First-principles data

Within MEAM (force field), PtCu3 (Pm-3m) (+1.5% uniaxial strain along [110]) is found to have a strain energy of 1.114 meV atom⁻¹ and a uniaxial normal stress (compression negative) of 1.814 GPa. Fe3GaN (Cmcm, orthorhombic) (+0.5% biaxial strain in the (001) plane) was studied in HSE06 hybrid DFT (remark: doubtful), where its strain energy equals 0.051 meV atom⁻¹ and its mean in-plane stress σ∥ (positive = tensile) equals 0.200 GPa. ordered In0.8Al0.2P0.2As0.8 (Cm, monoclinic) (+2% biaxial strain in the (001) plane, other dimensions held) was studied in r2SCAN meta-GGA, where its strain energy equals 9.283 meV atom⁻¹ and its mean in-plane stress σ∥ (positive = tensile) equals 2.699 GPa. Within PET-OMAD-S (machine-learned potential), Pb5S3SnTe3 (P3m1, trigonal) (+2.4% uniaxial strain along [0001]) is found to have a strain energy of 1.486 meV atom⁻¹ and a uniaxial normal stress (compression negative) of 0.763 GPa. ordered Mg0.5Zn0.5GaAlO4 (Imm2, orthorhombic) (-0.5% biaxial strain in the (001) plane) was studied in SevenNet-l3i5 (machine-learned potential), where its strain energy equals 0.352 meV atom⁻¹ and its mean in-plane stress σ∥ (positive = tensile) equals -1.106 GPa. GeO6SiSn (P1, triclinic) (+2.4% biaxial strain in the (010) plane) was studied in PET-MAD-S 1.6 (machine-learned potential), where its strain energy equals 2.715 meV atom⁻¹ and its mean in-plane stress σ∥ (positive = tensile) equals 1.190 GPa. Within PET-OMAD-S (machine-learned potential), Mg6PtRh2 (P-3m1, trigonal) (-2% biaxial strain in the (0001) plane) is found to have a strain energy of 8.476 meV atom⁻¹ and a mean in-plane stress σ∥ (positive = tensile) of -4.228 GPa. Ga2Al5P7 (R3m) (+2% uniaxial strain along [11-20]) was studied in GFN1-xTB (tight binding), where its strain energy equals 2.616 meV atom⁻¹ and its uniaxial normal stress (compression negative) equals 1.915 GPa. O2Se (P2_12_12_1, orthorhombic) (+3.6% shear strain between [100] and [001]) was studied in CHGNet 0.3.0+D3(BJ) (machine-learned potential), where its strain energy equals 0.845 meV atom⁻¹ and its σ_shear equals 0.577 GPa. ordered Sn0.5Ge0.5Se0.5Te0.5 (R3m, rhombohedral) (+1% biaxial strain in the (10-10) plane) was studied in MACE-MPA-0 (machine-learned potential), where its strain energy equals 0.737 meV atom⁻¹ and its mean in-plane stress σ∥ (positive = tensile) equals 0.412 GPa. Within DFT (PBEsol), beta-Ga2Se3 (Cc, monoclinic) (+1% uniaxial strain along [010], other dimensions held) is found to have a strain energy of 0.261 meV atom⁻¹ and a uniaxial normal stress (compression negative) of 0.541 GPa. Mo3PtS7Te (Pm) (-1.2% uniaxial strain along [100]) was studied in rev-vdW-DF2, where its strain energy equals 1.341 meV atom⁻¹ and its uniaxial normal stress (compression negative) equals -1.746 GPa. Ti2SnPtS8 (P2/m) (+0.5% biaxial strain in the (001) plane) was studied in r2SCAN+D3(BJ), where its strain energy equals 0.463 meV atom⁻¹ and its mean in-plane stress σ∥ (positive = tensile) equals 0.798 GPa. ordered Cd0.75Hg0.25Se (Pm, monoclinic) (-1.2% biaxial strain in the (100) plane) was studied in DFT-LDA, where its strain energy equals 2.238 meV atom⁻¹ and its mean in-plane stress σ∥ (positive = tensile) equals -1.081 GPa. Na2O (Fd-3m, cubic) (-2% biaxial strain in the (111) plane) was studied in r2SCAN meta-GGA, where its strain energy equals 1.951 meV atom⁻¹ and its mean in-plane stress σ∥ (positive = tensile) equals -0.376 GPa. Mo3ReSn4W4 (Amm2, orthorhombic) (-0.75% biaxial strain in the (100) plane) was studied in PET-MAD-S 1.6 (machine-learned potential), where its strain energy equals 1.711 meV atom⁻¹ and its mean in-plane stress σ∥ (positive = tensile) equals -1.926 GPa.